trigonal CsRbZn2Sb2 [P-3m1, #164]; r2SCAN+rVV10; magnitude of e²qQ/h at the Rb site: 9.67 MHz; highest Rb NQR frequency: 4.84 MHz; Vzz at the Zn nucleus: 11.3 ×10²¹ V/m²; EFG asymmetry (Zn): 0.00; magnitude of e²qQ/h at the Zn site: 33.3 MHz; highest Zn NQR frequency: 9.98 MHz
tetragonal Co2CrGa [P4/mmm, #123]; r2SCAN; magnitude of e²qQ/h at the Cr site: 0.285 MHz; highest Cr NQR frequency: 0.143 MHz; Vzz at the Ga nucleus: -4.01 ×10²¹ V/m²; EFG asymmetry (Ga): 0.00; magnitude of e²qQ/h at the Ga site: 16.6 MHz; highest Ga NQR frequency: 8.28 MHz
tetragonal Ti2Ni2GeSb [I-42d, #122]; r2SCAN; magnitude of e²qQ/h at the Ni site: 8.08 MHz; highest Ni NQR frequency: 4.60 MHz; Vzz at the Ge nucleus: -1.76 ×10²¹ V/m²; EFG asymmetry (Ge): 0.00; magnitude of e²qQ/h at the Ge site: 8.35 MHz; highest Ge NQR frequency: 1.39 MHz
hexagonal SrLa2Ag6 [P6/mmm, #191]; r2SCAN; magnitude of e²qQ/h at the La site: 9.00 MHz; highest La NQR frequency: 1.93 MHz; Vzz at the Ag nucleus: 9.92 ×10²¹ V/m²; EFG asymmetry (Ag): 0.43
MnNi4 [I4/m]; r2SCAN; magnitude of e²qQ/h at the Ni site: 9.43 MHz; highest Ni NQR frequency: 4.74 MHz
orthorhombic Hf2ZnN [Cmcm, #63]; r2SCAN; magnitude of e²qQ/h at the N site: 0.813 MHz; highest N NQR frequency: 0.652 MHz
CaAu4Zn2 [I4/mmm]; r2SCAN; magnitude of e²qQ/h at the Zn site: 0.518 MHz; highest Zn NQR frequency: 0.155 MHz
tetragonal CaCu4Au8 [I4/mmm, #139]; r2SCAN; magnitude of e²qQ/h at the Cu site: 13.5 MHz; highest Cu NQR frequency: 7.29 MHz
Ag6TaVS8 [P-4m2]; r2SCAN+rVV10; magnitude of e²qQ/h at the V site: 0.158 MHz; highest V NQR frequency: 0.034 MHz
hexagonal TaIrZn [P-62m, #189]; r2SCAN; magnitude of e²qQ/h at the Zn site: 9.80 MHz; highest Zn NQR frequency: 2.78 MHz
LiInW2O8 [C2/c]; r2SCAN; magnitude of e²qQ/h at the In site: 67.0 MHz; highest In NQR frequency: 10.9 MHz; Vzz at the W nucleus: 19.4 ×10²¹ V/m²; EFG asymmetry (W): 0.65
tetragonal Sr2Ca2Bi2O [I4/mmm, #139]; r2SCAN+rVV10; magnitude of e²qQ/h at the Ca site: 3.96 MHz; highest Ca NQR frequency: 0.847 MHz; Vzz at the Bi nucleus: 2.08 ×10²¹ V/m²; EFG asymmetry (Bi): 0.00; magnitude of e²qQ/h at the Bi site: 21.2 MHz; highest Bi NQR frequency: 3.54 MHz
tetragonal BaYCoMnO5 [P4mm, #99]; r2SCAN+U; magnitude of e²qQ/h at the Mn site: 13.5 MHz; highest Mn NQR frequency: 4.06 MHz
tetragonal GdNpRu2 [P4/mmm, #123]; r2SCAN; magnitude of e²qQ/h at the Ru site: 5.98 MHz; highest Ru NQR frequency: 1.79 MHz
CsUTiTe5 [Pmma]; r2SCAN+rVV10; magnitude of e²qQ/h at the Ti site: 17.3 MHz; highest Ti NQR frequency: 3.70 MHz
monoclinic LiNbTe3O12 [P2, #3]; r2SCAN; magnitude of e²qQ/h at the Nb site: 12.7 MHz; highest Nb NQR frequency: 2.01 MHz
tetragonal Na2Al(OH)4Cl [P4/nmm, #129]; r2SCAN; magnitude of e²qQ/h at the Al site: 1.11 MHz; highest Al NQR frequency: 0.334 MHz; Vzz at the O nucleus: 12.2 ×10²¹ V/m²; EFG asymmetry (O): 0.31; magnitude of e²qQ/h at the O site: 7.53 MHz; highest O NQR frequency: 2.22 MHz
ScZr4Zn [C2/c]; r2SCAN; magnitude of e²qQ/h at the Zn site: 13.7 MHz; highest Zn NQR frequency: 3.72 MHz
orthorhombic ScZrZnIn [Pmmm, #47]; r2SCAN; magnitude of e²qQ/h at the Zr site: 4.81 MHz; highest Zr NQR frequency: 1.29 MHz; Vzz at the Zn nucleus: -5.09 ×10²¹ V/m²; EFG asymmetry (Zn): 0.51; magnitude of e²qQ/h at the Zn site: 15.0 MHz; highest Zn NQR frequency: 4.30 MHz
monoclinic Sr2InPuO6 [P2_1/c, #14]; r2SCAN+U; magnitude of e²qQ/h at the In site: 22.6 MHz; highest In NQR frequency: 3.45 MHz
tetragonal LaNiPtGa2 [P4/nmm, #129]; r2SCAN; magnitude of e²qQ/h at the Ni site: 8.11 MHz; highest Ni NQR frequency: 4.05 MHz
tetragonal CaLaPt [P4/mmm, #123]; r2SCAN; magnitude of e²qQ/h at the La site: 35.3 MHz; highest La NQR frequency: 7.57 MHz
SrAu2(SO4)4 [C2/m]; r2SCAN; magnitude of e²qQ/h at the S site: 7.86 MHz; highest S NQR frequency: 4.31 MHz
monoclinic Ca2Cu3Ga2 [C2/m, #12]; r2SCAN; magnitude of e²qQ/h at the Ga site: 12.6 MHz; highest Ga NQR frequency: 6.46 MHz
Pd2ZrSn [P63/mmc]; r2SCAN; magnitude of e²qQ/h at the Zr site: 24.4 MHz; highest Zr NQR frequency: 7.33 MHz; Vzz at the Sn nucleus: 18.2 ×10²¹ V/m²; EFG asymmetry (Sn): 0.00
Ti5NbZn2 [I4/mmm]; r2SCAN; magnitude of e²qQ/h at the Zn site: 10.9 MHz; highest Zn NQR frequency: 3.28 MHz
trigonal RbAsP2O8 [P-3, #147]; r2SCAN; magnitude of e²qQ/h at the As site: 3.39 MHz; highest As NQR frequency: 1.70 MHz; Vzz at the P nucleus: -5.77 ×10²¹ V/m²; EFG asymmetry (P): 0.00
orthorhombic VPd5Cu2 [Pbam, #55]; r2SCAN; magnitude of e²qQ/h at the Cu site: 7.83 MHz; highest Cu NQR frequency: 3.92 MHz
orthorhombic CuPtAsSe2 [Cmc2_1, #36]; r2SCAN; magnitude of e²qQ/h at the As site: 117 MHz; highest As NQR frequency: 58.7 MHz
orthorhombic La2Ni2Zn [Cmmm, #65]; r2SCAN; magnitude of e²qQ/h at the Ni site: 23.2 MHz; highest Ni NQR frequency: 12.1 MHz; Vzz at the Zn nucleus: -5.70 ×10²¹ V/m²; EFG asymmetry (Zn): 0.09; magnitude of e²qQ/h at the Zn site: 16.8 MHz; highest Zn NQR frequency: 5.03 MHz
monoclinic K2NpO2Br4 [C2/m, #12]; r2SCAN+U; magnitude of e²qQ/h at the O site: 0.869 MHz; highest O NQR frequency: 0.260 MHz; Vzz at the Br nucleus: -12.3 ×10²¹ V/m²; EFG asymmetry (Br): 0.90; magnitude of e²qQ/h at the Br site: 91.5 MHz; highest Br NQR frequency: 51.5 MHz
orthorhombic LaFe4Al [Cmmm, #65]; r2SCAN; magnitude of e²qQ/h at the Al site: 6.16 MHz; highest Al NQR frequency: 1.82 MHz